Calculated properties

Q: What does r2SCAN give for ScCu2GaO4 in P-3m1 (+1.6% uniaxial strain along [0001], other dimensions held)?
A: The calculated smallest direct gap is 1.936 eV.

Task: estimate the PET-OMat-S (machine-learned potential) result for TiMn3O6 in R3.
Answer: bulk modulus 150 GPa

Q: What does LDA give for Cd₂HgS₂Se in P3m1?
A: The bulk modulus is 65 GPa.

Q: What does PBE give for MoWS₃Se in P3m1 (under uniaxial strain of -2.4% in the [0001] direction)?
A: The calculated band gap is 0.52 eV.